Computed values

| Crystal | Space group | Theory | L* (CIELAB colour) | Color coordinate a* | b* (CIELAB color) | C*ab |
|---|---|---|---|---|---|---|
| LaScCu3 | Cmcm, No. 63 | DFT-r2SCAN | 81 | 5 | 20 | 20 |
| pyrochlore In2Ir2O7 | - | DFT-r2SCAN | 51 | -3 | -7 | 7 |
| Ir3Ge4 | C2/m | DFT-r2SCAN | 73 | -2 | 0.00 | 2 |
| Ba2PtSi3 | Fmmm, No. 69 | DFT-r2SCAN | 62 | 8 | -8 | 12 |
| Ba2Pd6SbP | R-3m, No. 166 | DFT-r2SCAN | 75 | -3 | 3 | 5 |
| ScPtZn | Cmcm, No. 63 | DFT-r2SCAN | 74 | 2 | 11 | 11 |
| MgCoRh2N | P4/mmm | DFT-r2SCAN | 80 | 3 | 7 | 7 |
| Zr3ZnGa3 | C2/m, No. 12 | DFT-r2SCAN | 73 | 3 | 3 | 4 |
| Nb2BeB | Amm2, No. 38 | DFT-r2SCAN | 76 | 1 | 3 | 3 |
| La2Pd3Zn5 | Ibam | DFT-r2SCAN | 83 | -1 | 9 | 9 |
| V2WRh5 | Pbam, No. 55 | DFT-r2SCAN | 86 | 0.00 | 1 | 1 |
| YPdZn2 | Cmcm | DFT-r2SCAN | 81 | 4 | 4 | 6 |
| Ca2Pd3CuSi4 | P-4m2, No. 115 | DFT-r2SCAN | 85 | -1 | 12 | 12 |
| HfCoAs | Pnma, No. 62 | DFT-r2SCAN | 75 | 3 | 1 | 3 |
| cubic perovskite CsYbF3 | Pm-3m | DFT-r2SCAN | 38 | -8 | 13 | 15 |
| YSc6Mg | P-6m2 | DFT-r2SCAN | 79 | 0.00 | -3 | 3 |
| ScMnRh2 | P4/mmm, No. 123 | DFT-r2SCAN | 75 | 3 | 4 | 5 |
| Ca2Pt2GaGe3 | Cm, No. 8 | DFT-r2SCAN | 74 | -2 | 1 | 2 |
| La2IrZn16 | R3m, No. 160 | DFT-r2SCAN | 83 | -1 | 1 | 2 |
| TiRhCu | C2/c, No. 15 | DFT-r2SCAN | 79 | 0.00 | -1 | 1 |
| Zr2ZnSb | P2_1/m, No. 11 | DFT-r2SCAN | 73 | 0.00 | 1 | 1 |
| Fe2CoSi | Immm | DFT-r2SCAN | 76 | 0.00 | 2 | 2 |
| TiFe2Ni9 | P4/mmm, No. 123 | DFT-r2SCAN | 86 | 0.00 | 1 | 2 |
| LaIrPtSn2 | P4/nmm, No. 129 | DFT-r2SCAN | 73 | 3 | 6 | 7 |